r2SCAN meta-GGA predicts that K₂LiAlH₆ in Fm3̄m, cubic (remark: the crystal is unstable) has a H₂ release energy of 1.01 eV per molecule. r2SCAN meta-GGA predicts that MgBe₂H₆ in P2₁/c, monoclinic (remark: the crystal is unstable) has a H₂ release energy of 0.22 eV per molecule. r2SCAN meta-GGA predicts that CsMgFeH₇ in C2, monoclinic (remark: the crystal is unstable) has a H₂ release energy of -0.44 eV per molecule. r2SCAN meta-GGA predicts that NaFeAlH6 in F-43m (remark: the crystal is unstable) has a H₂ release energy of -0.68 eV per molecule. r2SCANh gives KGeH₃ in Pnma, orthorhombic (species: H2, start: crystal) a H₂ release energy of 0.22 eV per molecule and a first-step weight loss due to H₂ release of 1.76 %. r2SCANh predicts that LaMg2H7 in P41212 has a H₂ release energy of 0.81 eV per molecule and a first-step weight loss due to H₂ release of 2.07 %. r2SCAN meta-GGA predicts that Y₃PdH₅ in Pmmm, orthorhombic (remark: the crystal is unstable) has a H₂ release energy of -0.87 eV per molecule. r2SCAN meta-GGA gives Li3CoH6 in C2/m (remark: the crystal is unstable) a H₂ release energy of 0.55 eV per molecule. r2SCAN meta-GGA predicts that Sr₂RuH₆ in Fm3̄m, cubic has a H₂ release energy of 2.10 eV per molecule and a first-step weight loss due to H₂ release of 2.14 %. r2SCAN meta-GGA gives ScIrH₃ in Cmcm, orthorhombic a H₂ release energy of 0.68 eV per molecule and a first-step weight loss due to H₂ release of 1.26 %. r2SCANh predicts that α-MgH₂ in P4₂/mnm, tetragonal has a H₂ release energy of 0.82 eV per molecule and a first-step weight loss due to H₂ release of 7.66 %. r2SCAN meta-GGA predicts that SrMg₂RuH₈ in P3̄m1, trigonal has a H₂ release energy of 0.97 eV per molecule and a first-step weight loss due to H₂ release of 1.23 %.